First-principles data

| compound | symmetry | functional | remark | net spin moment [μB per atom] |
|---|---|---|---|---|
| Y<sub>3</sub>Te<sub>2</sub> | C2/m, no. 12 | r2SCAN+rVV10 | - | 0.00 |
| Sr<sub>2</sub>RhZn | P2<sub>1</sub>/m, no. 11 | r2SCAN | - | 0.00 |
| La16Bi16O47S | P1 | B3LYP | - | 0.00 |
| CaNd<sub>5</sub>In<sub>3</sub> | P-62m, no. 189 | r2SCAN | 4f moments left out | 0.21 |